First-principles data

We ran r²SCAN on HSE06 geometries on the V<sub>Al</sub>–H<sub>i</sub> pair in θ-alumina (charge 0, spin 1, on the Al site with 4 O at a mean 1.77 Å, about C1 symmetry, nucleus: Al with 6 O at 1.81 to 1.97 Å, part of the defect, 3.53 Å from the atom with the most spin) and found that its quadrupole coupling eQVzz/h of ²⁷Al is 5.52 MHz and its net spin on the atom (in its Voronoi cell) is -0.008 electrons.